## BaSrPt4 (F-43m)
r²SCAN results
volume per atom: 20.6 A^3/atom